First-principles data

compound & symmetry & case & functional & remark & result \\
\hline
bare rutile TiO2(110) & - & surface Ti atom (bonded to 5 O, and to Cl of the adsorbate; 0.9 Å below the adsorbate-free surface's top heavy atom) beside reacted MoO2Cl2 (split into ClMoO2 (on O and Ti) and Cl (on Ti)), coverage 0.87 per nm² & HSE06 ΔSCF on r2SCAN+rVV10 geometries & its lab check passed, but had no case like this; its calibration, in a metal, may not carry over; other products may be lower; less sure, as electrons probably drifted into a level that the hole pulls down; less sure for a transition metal in a compound & E_B(Ti 2p3/2) (adsorbate-free surface E_vac = 0, calibrated to one experimental line) 464.21 eV \\
CH3CH(CH3)OH* → CH3CH(CH2)OH* + H* on Rh(111) already carrying 6.0 × 10¹⁴ Cl adatoms/cm² & - & 1.01 nm² of surface per periodic cell & harmonic transition-state theory on rev-vdW-DF2 & this method missed its lab check on clean surfaces' barriers; may be too fast, as any rise to the separated fragments isn't counted & log10(k_f/s⁻¹) at 200 °C 4.3; log10(k_f/s⁻¹) at 300 °C 5.5; log10(k_f/s⁻¹) at 400 °C 6.4 \\
SnO2 (space group P42/mnm) with 1.04% of the O atoms replaced by I (5.7×10²⁰ cm⁻³) & - & periodic array of neutral dopants, at the undoped r2SCAN lattice, site symmetry m & r2SCAN meta-GGA & not checked against measurements; another form is close in energy, and other methods may prefer it & fractional change in the c lattice constant if the supercell were relaxed 0.432 %; stress-free strain perpendicular to c 0.649 %; lattice strain Δa/a_0 normalised by the number of dopant atoms per unit volume 10.03 Å³; computed band gap change due to dopant-induced lattice strain alone -0.195 eV \\
α-cristobalite SiO2(101) with a surface NH2 density of 4.9 nm⁻² & - & surface N atom (bonded to H and Si, and to Si of the adsorbate; donating an H bond to N; level with the adsorbate-free surface's top heavy atom) beside the adsorbed product of the step N-H* + Si2Cl6 → N-Si(SiCl3)Cl2* + HCl (SiCl3 = trichlorosilyl), adsorbed at an areal density of 0.61/nm² & PBEsol ΔSCF on r2SCAN+rVV10 geometries & its lab check passed, but had no case like this; one of several forms of this termination; the surface is metastable, as it has a lower form; the product may have lower forms & E_B(N 1s) (adsorbate-free surface E_vac = 0, calibrated to one experimental line) 402.73 eV \\
amorphous oxide of Ga and Zn in the atomic ratio 1:5 & - & Zn atom (bonded to 4 O; 3.63 Å from the defect) at an O vacancy holding one H (charge -1; as H on metal; the missing O was bonded to 2 Ga and 1 Zn; nearest metals Ga at 1.4 Å, Ga at 1.6 Å, Zn at 1.7 Å, Zn at 3.2 Å and Zn at 3.3 Å) & r2SCAN meta-GGA & not checked against measurements; a learned potential made the glass; it may ionize in a larger cell; metals trap two of the electrons, and in HSE06 such forms are almost never as stable as charge +1; without the cell's charged background, about 0.2 eV higher per unit of positive charge; with the core hole its sign may differ & initial-state chemical shift of the Zn 1s binding energy from its mean in the defect-free film 0.04 eV; initial-state zinc 1s core-electron binding energy minus that of the same atom without the defect -0.12 eV \\
Al(CH3)3* → Al(CH3)2* + CH3* on Al-terminated RuAl(100) with 6.5 CH3 nm⁻² preadsorbed & - & 1.07 nm² of surface per periodic cell & harmonic transition-state theory on r2SCAN+rVV10//rev-vdW-DF2 & the same calculation in rev-vdW-DF2 missed its lab check on clean surfaces' barriers; the layer rearranges into a higher form than its reference, and a lower one may exist; an adsorbed state may be short-lived; only an estimate, as no saddle converged & 300 °C reverse rate constant per site at unit coverages, log10(k/s⁻¹) 5.0 \\
single Ni adatom at a square-microfacet (A-type) step on the Hf(0001) surface & - & - & transition-state theory on RPBE with PBEsol's prefactor & the same calculation in r2SCAN+rVV10 missed its lab check on barriers; the slab's magnetism may be an artefact; the prefactor is assumed, and may be tenfold off & per-path rate constant for interlayer exchange down the step at 25 °C 0.0051 s⁻¹; per-path rate constant for interlayer exchange down the step at 100 °C 4.8 s⁻¹; per-path rate constant for interlayer exchange down the step at 250 °C 12000 s⁻¹; per-path rate constant for interlayer exchange down the step at 400 °C 880000 s⁻¹ \\
bare w-ZnO(10-10) & - & Si atom (in H2ISi; bonded to 2 H and I, and to O of the surface) of reacted SiH2I2 (split into H2ISi (on O and Zn) and I (on Zn)), adsorbed at an areal density of 0.75/nm² & HSE06 ΔSCF on r2SCAN+rVV10 geometries & its lab check passed, but had no case like this; other products may be lower & E_B(Si 2p3/2) (adsorbate-free surface E_vac = 0, calibrated to one experimental line) 107.13 eV \\
cubic In2O3 (space group Ia-3) in which Se replaces 2.08% of the O atoms (9.5×10²⁰ cm⁻³) & - & periodic charge-neutral doping, pristine r2SCAN lattice constants, SOC not included & LAK on r2SCAN geometries & not checked against measurements & shift caused by doping in the lowest of the levels split from the top of the valence band -0.067 eV; VBM spectral weight (lowest split component) 24 %; shift of the second-lowest VBM sublevel (doped − undoped) 0.003 eV; spectral weight carried by the second-lowest component of the split valence band maximum 61 % \\
reconstructed, unterminated β-Si3N4(0001) slab & - & one impact of a neutral 5 eV H atom, at normal incidence, lateral offsets 1.78 Å from N (0.8 Å down from the top) and 0.46 Å from Si (1.9 Å down from the top), surface at 0 K & r2SCAN molecular dynamics & one trajectory, not a mean & maximum depth d_max of H below the topmost host atom (negative above it) 0.92 Å; smallest projectile–N internuclear distance during the collision 1.64 Å; smallest projectile–Si internuclear distance during the collision 1.11 Å; peak recoil kinetic energy of any single Si atom in the slab 0.21 eV; peak recoil kinetic energy of any single N atom in the slab 0.07 eV \\
cubic Nb3Al (triniobium aluminide) & #223 & suspended (100)-oriented film, 0.98 nm in thickness,, 7-atomic-layer film at 300 K, mixed Al–Nb termination at each surface, current flow along the less conducting <100> direction in the film plane & r2SCAN meta-GGA & not checked against measurements; magnetic here, unlike the bulk, perhaps spuriously; functionals differ widely on its moments & Sharvin conductance per unit width with E_F shifted by -0.2 eV 6.08 G₀/nm; Sharvin conductance per unit width with E_F shifted by -0.1 eV 5.07 G₀/nm; Sharvin conductance per unit width with E_F shifted by +0.1 eV 5.15 G₀/nm; Sharvin conductance per unit width with E_F shifted by +0.2 eV 4.83 G₀/nm \\
a-InGaZnO4 surface with an areal OH density of 6.9 × 10¹⁴ cm⁻² & - & reaction OH* + aniline → NHPh* + H2O (surface group's replacement), calculated in a cell of 1.16 square nanometers & r2SCAN+rVV10 & one patch of a glass that a learned potential made; other bonds change too & position of the slab's highest filled level on the vacuum scale following the reaction and release of any volatile product -4.95 eV; vacuum-referenced LUMO level of the slab after the step and desorption of any gaseous product -3.79 eV; Δμ_z per cell (z outward, surface after the step minus surface before, any gaseous product removed) 0.14 e Å \\
clean Cu(111) surface after uptake of 18.2 Br atoms/nm² & - & reaction 1/2 Br2(g) → Br(surface), simulation cell with a 0.66 nm² cross-section parallel to the surface & r2SCAN+rVV10 & this method missed its lab check; a lower structure may exist; a rebuilt layer, which a real surface needn't reach & ΔE_r averaged over coverage from 0 to this value -1.20 eV; coverage-averaged reaction energy, 13.7 nm⁻² → this coverage -0.68 eV \\
hydroxylated rutile SnO2(110) (4.7 terminal OH nm⁻², 4.7 bridging OH nm⁻²) & - & reaction O-H* + Si2Cl6 → O-Si(SiCl3)Cl2* + HCl (first ligand exchange; SiCl3 = trichlorosilyl), cell cross-section 1.29 nm² parallel to the surface & r2SCAN+rVV10 & not checked against measurements; sensitive to the slab's thickness & energy of adsorption before reaction, with negative values for bound states -0.52 eV; energy of the separated products relative to the separated reactants -0.54 eV; reaction energy for the lowest-energy site found, between separated reactants and separated products -0.65 eV; E(adsorbed products) − E(separated reactants), before desorption -0.73 eV; desorption energy of the gas-phase product 0.19 eV \\
Ti substituting for Al at the NiAl(110)/Ta-terminated WC-type TaN(0001) coincidence interface & - & interfacial solute density of one atom per 1.51 nm², 13:20 surface cells in coincidence at 16.1°, TaN side strained by 1.5% and -0.6% & r2SCAN meta-GGA & not checked against measurements; an idealized interface, with no sites tried inside the TaN & ΔE_seg for the lowest-energy segregation site, bulk NiAl substitutional reference (negative = attractive) -0.16 eV \\
product complex of the gas-phase ligand exchange Pt(CH3)2(cod) + Al(C2H5)3 → Pt(C2H5)(CH3)(cod) + Al(C2H5)2(CH3) & - & singlet; cod: 1,5-cyclooctadiene & PBE0-D3(BJ)//ωB97X-D3(BJ) & not checked against measurements & H_rel (298 K, separated reactants as zero) -58.2 kJ/mol \\
P42/nmc tetragonal ZrO2, Al on 12.5% of cation sites, compensating O vacancies on 3.12% of O sites & - & on a (111) polar-phase template at 0% epitaxial strain, in its own energetically favored orientation, one Zr28Al4O62 quasirandom configuration & DFT (PBEsol) & not checked against measurements; the tetragonal cell is distorted, and is tetragonal only on average & shortest lattice parameter of the pseudocubic cell 5.037 Å; middle pseudocubic lattice parameter 5.074 Å; longest pseudocubic lattice parameter 5.179 Å \\
gaseous Sn(acac) & - & name: (acetylacetonato)tin & G0W0@ωB97X-D3(BJ)//ωB97X-D3(BJ) & not checked against measurements & binding energy of occupied level 7, counted from the highest, with levels of like energy grouped 12.5 eV; binding energy of occupied level 8, counted from the highest, with levels of like energy grouped 12.7 eV; binding energy of occupied level 9, counted from the highest, with levels of like energy grouped 13.4 eV; binding energy of occupied level 10, counted from the highest, with levels of like energy grouped 13.9 eV; binding energy of occupied level 11, counted from the highest, with levels of like energy grouped 14.6 eV; binding energy of occupied level 12, counted from the highest, with levels of like energy grouped 14.7 eV \\
reaction Si2H6* → 2 SiH3* on Si-terminated CoSi2(111) precovered with 3.4 acac per nm² & - & 1.49 nm² cell, acac: acetylacetonate & RPBE//rev-vdW-DF2 & the layer has a lower arrangement that the search missed; the barrier may be too high, as the path starts above the reactants' lowest state; the surface itself rearranges; the layer rearranges into a higher form than its reference, and a lower one may exist; the barrier may be too low, as DFT didn't follow the whole path; the reactant is unbound in this method, so this means little & reaction barrier measured from the adsorbed reactant 2.75 eV \\
hydroxylated monoclinic ZrO2(-111) surface (4.5 bridging OH/nm²) & - & surface O atom (bonded to 3 Zr, and to Hf of the adsorbate; 0.8 Å below the adsorbate-free surface's top heavy atom) beside intact adsorbed HfCp(NMe2)3, adsorbed at an areal density of 0.75/nm² & r2SCAN ΔSCF on r2SCAN+rVV10 geometries & its lab check passed, but had no case like this; partly dissociated, with a bond stretched by over 18%; at best metastable, as a reacted form is lower; a bond of the surface opens & E_B(O 1s) (adsorbate-free surface E_vac = 0, calibrated to one experimental line) 534.43 eV; O 1s binding energy shift relative to the substrate peak -0.23 eV; O 1s CLS in the initial-state approximation, relative to the substrate peak -0.10 eV; final-state contribution to the O 1s core-level shift relative to the substrate peak -0.13 eV \\
the reaction Ti(CH3)Cl* → Ti(CH3)* + Cl* on Si/Ti-terminated C54-TiSi2(131) (axes a < b < c) & - & - & r2SCAN+rVV10//rev-vdW-DF2 & the same calculation in rev-vdW-DF2 missed its lab check & reaction barrier measured from the adsorbed reactant 1.46 eV \\
otherwise H-covered Ge(110) & - & reaction PH2* + H* → PH* + H2(g) (elimination from an adsorbed fragment; the group's H leaves with the other site's H) at two bonded surface atoms (Ge-PH2 and Ge-H), 1.36 nm² cell & HSE06-D3(BJ)//r2SCAN+rVV10 & not checked against measurements & activation energy 2.13 eV; overall kinetic barrier for reaction and desorption (largest cumulative climb between any state and a later one) 2.13 eV \\
AlN (aluminum nitride) & - & Hf-Be pair (Hf_Al–Be_Al), charge -1, spin 1/2, about C1 symmetry, nucleus: Al with 4 N at 1.88 to 1.92 Å, 3.0 Å from the atom with the most spin & HSE06 hybrid DFT & - & quadrupole coupling constant C_Q(²⁷Al) -1.94 MHz; EFG asymmetry (V_xx − V_yy)/V_zz 0.29; integrated spin magnetization in the atom's Voronoi volume 0.101 electrons; s-projected spin magnetization within the atom's PAW sphere 0.001 electrons; N_p↑ − N_p↓ in the atom's PAW sphere 0.011 electrons; N_d↑ − N_d↓ in the atom's PAW sphere 0.011 electrons \\
orthorhombic TiSi (titanium monosilicide) & #62 & solute Pd atoms, chemical potentials bounded by the elemental phases or spontaneous vacancy formation, competing compounds not considered & PBEsol on r2SCAN geometries & not checked against measurements & Ti-rich equilibrium activation enthalpy of interstitial diffusion, with its most stable site as the zero of energy 5.05 eV; Si-rich equilibrium activation enthalpy of interstitial diffusion, with its most stable site as the zero of energy 4.50 eV \\
O interstitial near the amorphous HfO2/amorphous SiO2 interface & - & host a-HfO2, depth from interface 2: 3.4 Å, bonded neighbors: 2 O at q = +2, 4 Hf at q = -2 & TASK & one site in one model; shallow levels aren't counted; includes a wider rearrangement of the stack; the defect moves or rebonds away from this site & equilibrium trap charge state with E_F at E_v of a-HfO2 0.00 e; stable charge state at the CBM of amorphous HfO2 -2 e \\
Zn_2 on monolayer h-BN & - & lowest in energy among the flat-lying isomers & r2SCAN+rVV10 & - & minimum Zn–Zn distance within the cluster 3.01 Å; distance to the nearest surface B atom 3.30 Å; Σq_Bader over the cluster atoms 0.04 e; Hirshfeld net spin population N↑ − N↓ of the cluster 0.0 Bohr magnetons; adhesion energy relative to the free cluster frozen in its supported geometry (positive = bound) 0.30 eV \\
SiHCl3(ads) → SiHCl2(ads) + Cl(ads) on Si-terminated TaSi2(10-12), CH3O-precovered at 7.9 nm⁻² & - & 1.53 nm² of surface per periodic cell & optB88-vdW//rev-vdW-DF2 & the same calculation in rev-vdW-DF2 missed its lab check on clean surfaces' barriers; the surface itself rearranges; the layer rearranges into a lower form than its reference; an adsorbed state may be short-lived; the layer has a lower arrangement that the search missed; counts from the reactant's rearranged layer; the top may be too high, as its layer is in a higher form than the reactant's; the search may have missed a lower arrangement of the layer; may include a further rebuilding of the surface; the barrier may be too low, as DFT didn't follow the whole path & reaction barrier measured from the adsorbed reactant 0.85 eV \\
bimolecular gas-phase exchange GaF3 + SiH(CH3)3 → GaHF2 + SiF(CH3)3 & - & - & ωB97M-V//ωB97X-D3(BJ) & not checked against measurements & enthalpy of the singlet transition state relative to the separated reactants at 298 K -23.5 kJ/mol \\
alpha-alumina & #167 & F-F pair (F_O–F_O), charge +1, spin 1/2, about C2 symmetry, nucleus: F with 2 Al at 1.80 to 1.86 Å, part of the defect, 2.38 Å from the atom with the most spin, mean of 2 alike & HSE06 hybrid DFT & this charge is never the stable one; in a test radical the isotropic part was over 25% off the all-electron value & isotropic ¹⁹F hyperfine coupling constant 1416 MHz; ¹⁹F axial hyperfine parameter (A∥ − a_iso)/2 104 MHz \\
bare Ru(0001) & - & Br atom (bonded to Si) of intact adsorbed SiBr4, coverage 0.99 per nm² & r2SCAN ΔSCF on r2SCAN+rVV10 geometries & its lab check passed, but had no case like this; at best metastable, as a reacted form is lower; a charge-transfer final state, so the main line may lie higher & Br 3d5/2 core-level binding energy (CLBE, Fermi-level reference, aligned to one measured peak) 70.00 eV \\
the reaction tmm* → CH2CCH2* + CH2* on Al-terminated NiAl(100) & - & tmm: trimethylenemethane & RPBE//rev-vdW-DF2 & - & reaction barrier measured from the adsorbed reactant 2.13 eV \\
HfZrO4 & Pc & Sc on Hf's site next to interstitial H, net spin 0 μB at charge 0 and 1 μB at charge -1 & HISS & one charge is never the lowest (negative U); such values missed their lab check & Franck–Condon relaxation energy in charge state 0 after a vertical transition from charge state -1 1.16 eV; Huang–Rhys factor on the q = 0 potential energy surface, starting from the q = -1 structure 20; effective phonon energy ħΩ in charge state 0, along the 0/-1 configuration coordinate 51 meV; effective phonon energy ħΩ in charge state -1, along the 0/-1 configuration coordinate 47 meV \\